Computed values

HfIn2Se3 (P2_1/m) was studied in r2SCAN+rVV10, where its minimum hafnium–selenium bond distance d_min equals 2.61 Å and its minimum indium–selenium bond distance d_min equals 2.87 Å.